First-principles data

compound; space group; method; result
WN2H; R3m; r²SCAN; DOS(E_F) 0.42 per eV per atom
Ta₃Ca₂LiO₁₀; I4̄m2; r²SCAN; ΔH_f -3.1 eV atom⁻¹